Formula	Case	Functional	Remark	Kinetic energy (KE) of the substrate atoms at a simulation time of 1.3 fs [eV]	Kinetic energy (KE) of the substrate atoms at a simulation time of 24 fs [eV]	Kinetic energy (KE) of the substrate atoms at a simulation time of 44.4 fs [eV]	Kinetic energy (KE) of the substrate atoms at a simulation time of 64.8 fs [eV]	Kinetic energy (KE) of the substrate atoms at a simulation time of 85.6 fs [eV]	Kinetic energy (KE) of the substrate atoms at a simulation time of 104 fs [eV]
clean Pt(111)	one impact of a neutral 6.8 eV Xe atom, incident angle 45° (0° = normal), undeflected path 1.69 Å from one Pt and 0.41 Å from a second, both in the top layer, sample at 0 K, depths referenced to the topmost host atom, negative outward	r2SCAN molecular dynamics	one trajectory, not a mean	0.00	0.00	0.00	0.00	0.02	0.36